Computed values

Crystal	Symmetry	Case	Theory	Remark	Result
the reaction Ni(tmeda)* → Ni* + tmeda* on Al-terminated NiAl(100)	-	tmeda: tetramethylethylenediamine	harmonic transition-state theory on RPBE//rev-vdW-DF2	-	log10 of the forward rate constant in s⁻¹ at 200 °C 7.1; log10 of the forward rate constant in s⁻¹ at 300 °C 8.2; log10 of the forward rate constant in s⁻¹ at 400 °C 9.1; log₁₀(k_−1/s⁻¹), reverse step, per site with θ = 1 for each reacting adsorbate, T = 300 °C 10.6
gas-phase electron-impact dissociative ionization e + Ni(CO)3(NH3) → Ni(CO)3⁺ + NH3 + 2e	-	-	CCSD(T)//ωB97X-D3(BJ)	not checked against measurements; a large triples correction	thermochemical onset at 0 K 9.00 eV
monoclinic ZrO2	P21/c	Au on Zr's site, net spin 1 μB at charge -4 and 0 μB at charge -5	r²SCAN	it has rearranged away from the named sites; one charge is never the lowest (negative U); an unsure charge correction; such energies were too low in their lab check	vertical photoionisation energy for electron release from charge state -5 2.03 eV
zinc-blende GaAs	F-43m	As on Ga's site next to B on Ga's site, charge +1, spin 1/2, about Cs symmetry, nucleus: As with 1 B at 2.14 Å and 3 Ga at 2.49 Å, 3.43 Å from the atom with the most spin	HSE	-	quadrupole coupling constant e²qQ/h of ⁷⁵As 31.8 MHz; ηQ 0.14; site spin magnetisation (Voronoi-cell integration) 0.021 electrons; Ns↑ − Ns↓ in the atom's PAW sphere 0.004 electrons; l = 1 component of the spin population in the atom's PAW sphere 0.006 electrons; d-orbital spin population in the atom's PAW sphere 0.001 electrons
[Sn(C6H5O7)(OH)2(H2O)]- in aqueous media	-	octahedral, singlet, ligand bound by 1 alcohol O and 2 carboxyl O, protonated at carboxyl O; ligand, in any protonation state: citrate	B3LYP-D4/C-PCM with no outer waters	-	internuclear distance between the most positively charged H and the O bonded to it 0.974 Å; ZPVE 444.2 kJ mol⁻¹; coordination number of Sn 6
amorphous LaAlO3	-	reaction Al-O + H2O → Al-OH + H-O of one molecule with one Al-O bond, at one 1.78 Å bond picked as typical, with the attacked Al bonded to 4 O, and the leaving O to 2 Al and 1 La at angles of 114° and 122° to the bond	rev-vdW-DF2 on r2SCAN+rVV10 geometries	the same calculation in r2SCAN+rVV10 missed its lab check on reaction energies; a learned potential made the glass; other bonds change too; the search is unsure in glasses with a metal	net reaction energy E_rxn (reference: molecule in vacuum and empty glass matrix, negative values favorable) 0.08 eV
the first intermediate in the aqueous cleavage of the Si-N bond of Si(NH2)(OH)2-N(SiH3)2 (a cluster model of silicon nitride) by H3PO4 with H3O⁺	-	3 further explicit waters, etchant at 1 mol/L, its parts already together, associative path; at this point: adduct	B3LYP-D4/C-PCM	-	distance between the central Si and the leaving N 1.745 Å
gas-phase reaction MoH2Cp2 + Si(NH2)(OSiH3)3 → MoH2(NH2)Cp + Si(OSiH3)3(cyclo[CHCHCHCHCH])	-	second reactant: a molecular model of an amino group on oxide; surface modeled: silicon oxynitride	r2SCAN-D4//ωB97X-D3(BJ)	not checked against measurements; the saddle lies below the separated products; another of the model's groups binds in the highest saddle, which may lie too low; part of the path wasn't followed, so the barrier may be higher	relative enthalpy ΔH of the singlet TS at 298 K (separated reactants as zero) 219.0 kJ mol⁻¹
(42-61) twin in WC-type TaN	-	-	r²SCAN	-	r_max of interstitial sites (site centre to nearest nucleus) 2.08 Å
InAl3P4	P-43m	Mn on Al's site, an ordered alloy	HSE	this method missed its lab check	highest thermodynamically stable charge state 1 e; lower end of the stable charge-state range -1 e
H_i near the SiO2/Si-strained Si0.75Ge0.25(110) interface	-	2.2 Å from interface 1 inside Si0.75Ge0.25, charge-dependent bonding: 2 Si at +1, 1 Si at -1	HSE	one site in one model	spin-only total magnetic moment of the supercell, charge state +1 0.00 μB; closest-neighbor bond length of the H atom, to Si, charge state +1 1.632 Å; IAO charge on the hydrogen atom (q = +1) -0.16 e
gas-phase dissociative ionization e⁻ + NiH(iPr-amd) → Ni(iPr-amd)⁺ + H + 2 e⁻	-	iPr-amd: N,N'-diisopropylacetamidinato	r2SCAN-D4//ωB97X-D3(BJ)	not checked against measurements	thermochemical onset at 0 K 8.76 eV
protonolysis reaction Rh(OH)2Cl(g) + H2O(g) → Rh(OH)3(g) + HCl(g)	-	-	transition-state theory with Eckart tunneling on ωB97M-V//ωB97X-D3(BJ)	this method missed its lab check on rates	decadic logarithm of the fraction of reactive collisions in the infinite-pressure limit at 100 °C -11.8; decadic logarithm of the fraction of reactive collisions in the infinite-pressure limit at 200 °C -10.1; decadic logarithm of the fraction of reactive collisions in the infinite-pressure limit at 300 °C -9.0; decadic logarithm of the fraction of reactive collisions in the infinite-pressure limit at 400 °C -8.2
α-cristobalite SiO2(101) slab bearing 4.9 single silanols (≡Si-OH) per square nanometer of surface	-	band of the bend of CH bonded to two C and O (mixed with the umbrella of CH3 bonded to C; 3 modes per cell) at the reacting site after the step O-SiMe3* + [AlMe2(OiPr)]2 → O-Al2Me3(OiPr)2* + SiMe4 (earlier: SiMe3(NMe2) binds at O-H and loses NMe2 as HNMe2), in-plane cell area of 1.6 nm²	r2SCAN+rVV10	not checked against measurements; the product may have lower forms	surface-normal component of the infrared intensity per cell 2.9 km/mol
hydrogen transfer from Si3H8* to the Sc/Si-terminated ScSi(010) surface (c < a < b axis convention) to give SiH3SiHSiH3* and H*	-	-	r2SCAN+rVV10//rev-vdW-DF2	the same calculation in rev-vdW-DF2 missed its lab check; it probably has a faster way to split	ETS − EIS, with the adsorbed reactant as initial state 0.55 eV; ETS relative to the gas-phase reactant -1.82 eV
the gas-phase protolysis HfF4 + PH3 → Hf(PH2)F3 + HF	-	-	CCSD(T)//ωB97X-D3(BJ)	the same calculation in ωB97M-V missed its lab check on activation energies; the saddle lies below the separated products; its basis overbinds saddles with such heavy atoms, so the barrier is probably too low	enthalpy barrier at 298 K with respect to the free reactants on the singlet potential energy surface 140.2 kJ mol⁻¹
In-doped polar orthorhombic ZrO2 (Pca2₁) with In on 6.25% of cation sites and charge-compensating vacancies on 1.56% of O sites	-	(001)-oriented film at -2% epitaxial strain, biaxial, one Zr30In2O63 special quasirandom structure, uniform switching in which polar layers become spacers and vice versa	r2SCAN+rVV10	not checked against measurements	polarisation switching barrier 37.6 meV per formula unit; E_reversed − E_initial (dopants fixed in place) 13.9 meV per formula unit; spontaneous polarisation along c, taken as half the switched charge 55.3 μC/cm2
GaN(0001) with 0.75 ML F (relative to top-layer Ga)	-	reaction Ga* + F* + Ga(NMe2)3(g) → Ga(NMe2)* + GaF(NMe2)2(g) at a top Ga atom (originally bonded to 3 N and 3 F), surface area of 1.40 nm² per cell	HSE06-D3(BJ)//r2SCAN+rVV10	not checked against measurements; the polar slab has an unscreened field	ΔE_rxn for the ligand-uptake step -0.95 eV
short-circuited W(110)/Hf0.5Zr0.5O2(001)/W(110) capacitor with a polar Pca2_1 film	-	8 cation planes thick, ordered alloy, bcc W strained to fit the film, abrupt single-domain model, polarization counted from cubic fluorite, with Ta in place of all the outermost cations and 1/2 O added for each outermost cation at its top interface, at the bottom electrode	PBEsol with a finer k-mesh on r2SCAN+rVV10 geometries	the same calculation in r2SCAN+rVV10 missed its lab check; includes any change in the interface's bonding	ΔΦB for electrons (P away from electrode − P toward electrode) -0.48 eV
InGaZnO4	P2/m, No. 10	antisite Zn on the Ga sublattice next to substitutional Sn on the In site, ordered cation arrangement, at the In site with 6 O nearest neighbours, mean distance 2.19 Å, net magnetization 1 μB in charge state +1 and 0 μB in charge state 0	HISS + one-dimensional multiphonon theory with HSE06 coupling	other routes probably dominate; such values missed their lab check badly, and real capture can be far faster	electron capture cross-section σn at room temperature via direct multiphonon emission, defect charge q = +1 before capture 7.2e-24 cm²
amorphous InGaO_x (In/Ga = 3/1)	-	In atom (bonded to 5 O; 3.44 Å from the defect) at an O vacancy (charge +2; the missing O was bonded to 3 In; nearest metals In at 2.5 Å, In at 2.6 Å, In at 2.9 Å, Ga at 3.1 Å and In at 3.2 Å)	r²SCAN	such values missed their lab check, which had only other elements; a learned potential made the glass; includes a lasting rearrangement of the glass	QCC C_Q for In-115 -315 MHz; asymmetry parameter η of the electric field gradient tensor 0.32
interfacial Ni in coherently matched Rh(111)/Ru(0001)	-	1 solute per 0.75 nm², 1:1 surface unit cell match, twist angle 0°, Ru strain -0.6% and -0.6%	GGA-PBEsol	not checked against measurements; an idealized interface, with no sites tried inside the Ru	lowest segregation energy, referenced to a substitutional site in bulk Rh (negative values favour segregation) -0.04 eV
Ge(100)-(2×1), with one H on each dimer atom	-	etch step I(g) → I (on its neighbour Ge), with the surface's Ge-Ge (the named bond) parted, and Ge-H formed (the first reaction of I• near the Ge-Ge dimer bond of (*Ge)2(*GeH)GeI), 1.28 nm² cell	rev-vdW-DF2//r2SCAN+rVV10	r2SCAN+rVV10 missed its lab check on barriers; a barrierless path may exist; another bond may react more easily; its electronic state is in doubt; semilocal DFT tends to lower or remove radicals' barriers	reverse activation barrier, Ea,rev 0.39 eV
dissociation of adsorbed O2 into 2 adsorbed O on Ru(10-15) precovered with 1.2 2,3-dimethylbutadiene per nm²	-	1.69 nm² cell, dmbd: 2,3-dimethylbutadiene	r2SCAN+rVV10//rev-vdW-DF2	the same calculation in rev-vdW-DF2 missed its lab check on clean surfaces' barriers; the clean surface's value is doubtful; the clean surface's cell may differ in width	ΔETS relative to the clean surface (gas-phase reference for both) -0.05 eV
amorphous GaZnO_x (Ga/Zn = 1/2)	-	Zn atom (bonded to 4 O at 1.97 to 2.10 Å), no defects, quench #7	LAK on r2SCAN geometries	such values missed their lab check; a learned potential made the glass	zinc-67 quadrupolar coupling C_Q 45.7 MHz
IrH(PF3)4(ads) → IrH(PF3)3(ads) + PF3(ads) on IrSi(011) with Si termination, axes b < a < c	-	-	RPBE//rev-vdW-DF2	the reactant is unbound in this method, so this means little	ETS − EIS, with the adsorbed reactant as initial state 0.43 eV
gas-phase dissociative ionization e⁻ + TeMe(SMe) → TeMe + SMe⁺ (rearranged) + 2 e⁻	-	-	B2GP-PLYP-D3(BJ)//ωB97X-D3(BJ)	not checked against measurements	thermochemical onset at 0 K 10.02 eV
Mo	Im-3m, No. 229	Au on Mo's site at the ⟨100⟩ edge dislocation, ⟨100⟩(011) slip system, dislocation line along ⟨011⟩, one defect every 8.9 Å along the dislocation	GGA-PBEsol	-	nearest-neighbor distance of Au at the dislocation core 2.85 Å; Löwdin atomic charge of Au at the dislocation core 0.51 e; lowest-energy site to core center distance 3.1 Å; excess Voronoi volume of its most stable site in the clean dislocation core 18.1 %
Ti5Si3	P63/mcm, No. 193	vacancy-assisted Sb migration, initial configuration Sb on Ti site plus V(Ti), ground-state pair has Sb shifted to the Si site	optB86b-vdW on r2SCAN geometries	not checked against measurements; an upper bound; activation energies built on it missed their lab check	energy barrier for migration parallel to [001] 2.31 eV; upper bound on the 3D migration barrier 3.11 eV; highest saddle-point energy for solute jumps, relative to the most stable solute–vacancy pair 0.60 eV
the reaction Ir(MeCp)(chd)* → Ir(MeCp)* + chd* on Ir(111) precovered with 5.6 NH per nm²	-	1.61 nm² cell, chd: 1,3-cyclohexadiene	harmonic transition-state theory on optB88-vdW//rev-vdW-DF2	the same calculation in rev-vdW-DF2 missed its lab check on clean surfaces' barriers; the layer has a lower arrangement that the search missed; the search may have missed a lower arrangement of the layer; a lower path, on which other bonds change too, may exist; DFT didn't follow the whole path; may be too fast, as any rise to the separated fragments isn't counted	log10 of the forward rate constant in s⁻¹ at 200 °C -4.9; log10 of the forward rate constant in s⁻¹ at 300 °C -1.6; log10 of the forward rate constant in s⁻¹ at 400 °C 0.7; log10 γ (reaction probability per gas-phase collision with the surface, no blocking by the layer, 300 °C) -9.4
3-cation-layer α-Ga2O3(10-10) slab (corundum, R-3c) in vacuum	-	hkl relative to a 5.0 Å × 5.0 Å × 13.4 Å cell, unpassivated	one-shot HSE06 on r2SCAN+rVV10 orbitals and geometries	not checked against measurements	relative energy of the source crystal with respect to bulk monoclinic β (C2/m) 72.4 meV per cation
c-Si	-	interstitial Si, net spin moment: 0 μB for charge +2, 1 μB for charge +1	HSE	one charge is never the lowest (negative U); from an extrapolated curve; such values missed their lab check	reorganisation energy λ for q = +1, starting at the q = +2 equilibrium geometry 0.22 eV; mean number of phonons emitted (Huang–Rhys factor) on relaxing in charge state +1 from the charge +2 geometry 12